Calculated properties

Compound & Case & Method & Remark & Result \\
\hline
a-SiO$_2$ with a surface OH coverage of 4.1 per nm² & reaction [C2H3O2]* + Ru(dmpd)2 → dmpd* + [C2H3O2]Ru(dmpd) (Ru(dmpd)2 = bis(2,4-dimethylpentadienyl)ruthenium) at a full inhibitor layer of acetic acid (bound by AcOH + OH* → C2H3O2* + H2O; 3.4 per nm²), 1.45 nm² periodic slab model & ωB97M-V//r²SCAN+rVV10 & not checked against measurements; one patch of a glass that a learned potential made; the slab has a lower form & E(separated products) − E(separated reactants) 1.65 eV \\
oxygen vacancy point defect in non-crystalline InGaZnO$_4$ & sample average & r²SCAN & a learned potential made the glass; not checked against measurements & long-range migration enthalpy E$_m$ from the ground-state site, q = +2 1.35 eV \\